Simulation summary

SevenNet-0 (machine-learned potential) gives a neutral Pd-on-As antisite defect (Pd_As) (site 2 of 3) in Ca2MnPd3As4 (No. 115) (30-atom supercell, elemental reference states) a formation energy of -0.50 eV.
r²SCAN+SOC predicts that the neutral Ta vacancy (V_Ta) in TaNbSn (No. 107) (27-atom supercell, elemental reference states) has a formation energy of 1.88 eV.
DFT (PBEsol) gives a neutral Si vacancy in CaZnSi (P63/mmc) (24-atom cell, from the pure elements) a formation energy of 2.00 eV.
DFT (PBEsol) predicts that the neutral Ni vacancy (V_Ni) (site 3 of 3) in PtNi5Al6 (No. 123) (48-atom supercell, elemental reference states) has a formation energy of 1.29 eV.
DFT (PBEsol) predicts that a neutral Al-on-Ca antisite defect (Al_Ca) in Ca3AuAl3Ge2 (No. 157) (27-atom supercell, elemental reference states) has a formation energy of 2.00 eV.
optB88-vdW gives a neutral O vacancy (site 1 of 2) in Mg2PtGaO6 (R3) (40-atom cell, from the pure elements) (remark: doubtful: it includes the strain energy of another functional's geometry) a formation energy of 2.70 eV.
PET-MAD-S 1.6 (machine-learned potential) gives the neutral La vacancy (V_La) in ordered LaZn2Ga0.5Al1.5 (No. 115) (30-atom supercell, elemental reference states) a formation energy of 4.10 eV.
SevenNet-0 (machine-learned potential) predicts that a neutral Ge-on-Ni antisite defect (Ge_Ni) (site 4 of 5) in VNi14Ge (No. 123) (32-atom supercell, elemental reference states) has a formation energy of 0.21 eV.
BEEF-vdW gives the neutral Te vacancy (V_Te) (site 2 of 4) in Ge3STe2 (No. 1) (48-atom supercell, elemental reference states) (remark: doubtful: it includes the strain energy of another functional's geometry) a formation energy of 0.90 eV.
r²SCAN+D3(BJ)-ATM gives a neutral Ta-on-vanadium antisite defect (Ta_V) in TaVW4Mo2 (No. 115) (32-atom supercell, elemental reference states) a formation energy of -0.06 eV.
DFT (PBEsol) predicts that a neutral Te-on-Se antisite defect (Te_Se) (site 3 of 3) in ordered Mg0.4Zn0.6Se0.6Te0.4 (No. 8) (30-atom supercell, elemental reference states) has a formation energy of 0.86 eV.
PET-OMAD-S (machine-learned potential) predicts that the neutral Sn vacancy (V_Sn) in Sn2Se3 (No. 166) (35-atom supercell, Sn-rich conditions) (remark: doubtful: it includes the strain energy of another functional's geometry) has a formation energy of 1.85 eV.
DFT (PBEsol) gives a neutral interstitial F atom (F_i) in BaLaNO (No. 26) (32-atom supercell, elemental reference states) a formation energy of -4.23 eV.
DFT (LDA) gives a neutral Ga-on-Ir antisite (9-fold site) in Y4Ir4Ga (C2/m) (27-atom cell, from the pure elements) (remark: doubtful: it includes the strain energy of another functional's geometry) a formation energy of -0.04 eV.
hybrid DFT (HSE06) predicts that the neutral Zn vacancy (V_Zn) in Pt9Zn2In (No. 123) (24-atom supercell, elemental reference states) (remark: doubtful: it includes the strain energy of another functional's geometry) has a formation energy of 2.66 eV.
DFT (PBEsol) predicts that the neutral O vacancy (Vac_O) (site 3 of 4) in Cs2V5O13 (No. 107) (40-atom supercell, elemental reference states) has a formation energy of 4.39 eV.